formula  space group  functional  bulk modulus B$_{0}$ [GPa]
HgCd$_{3}$S$_{2}$Te$_{2}$  P3m1, trigonal  Stillinger-Weber (force field)  48
Ga$_{3}$In$_{4}$N$_{3}$As$_{4}$  R3m, rhombohedral  PET-OMAD-S (machine-learned potential)  77
NiRhSr  Imma, orthorhombic  GGA-PBEsol  108
PdKCsI$_{2}$Cl$_{2}$  P2/m, monoclinic  SevenNet-l3i5 (machine-learned potential)  10
PdZrHg  P4/nmm, tetragonal  GGA-PBEsol  106
BiAgMg  P4/nmm, tetragonal  GGA-PBEsol  54
CaZnO2  I41/amd  SevenNet-0 (machine-learned potential)  119
CuNiBa$_{2}$  Amm2, orthorhombic  GGA-PBEsol  18
Te4SbAs3I4  Cm  rVV10  23
LuAcS$_{3}$  Cmcm, orthorhombic  GGA-PBEsol  77
Pt$_{3}$BaB$_{2}$  P6/mmm, hexagonal  GGA-PBEsol  190
CdTaTi$_{2}$  Fm$\bar{3}$m, cubic  MACE-MPA-0 (machine-learned potential)  118
MoVSi$_{2}$C$_{4}$  P3m1, trigonal  GGA-PBEsol  224
GeSn$_{4}$C  Cm, monoclinic  GGA-PBEsol  60
CaIrRh  Imma  HSE  158
InGa2TeSe2  P3m1  rVV10  29
In$_{2}$GaNaF$_{6}$  R$\bar{3}$m, rhombohedral  GGA-PBEsol  49
ZrNiCu4  F-43m  PET-OMat-S (machine-learned potential)  140
Sr$_{4}$OSe$_{3}$  R$\bar{3}$m, rhombohedral  SevenNet-l3i5 (machine-learned potential)  47
Ir$_{2}$Zr$_{2}$La  I4/mmm, tetragonal  PET-MAD-S 1.6 (machine-learned potential)  115
ZrCa$_{2}$O$_{4}$  Pbam, orthorhombic  SevenNet-l3i5 (machine-learned potential)  121
ordered In$_{0.75}$Ga$_{0.25}$Sb  P$\bar{4}$m2, tetragonal  PET-OMAD-S (machine-learned potential)  42
AuSrSi$_{2}$P$_{3}$  P2$_{1}$/m, monoclinic  HISS  46
TiZr$_{2}$HfO$_{8}$  Cmm2, orthorhombic  PET-OMAD-S (machine-learned potential)  209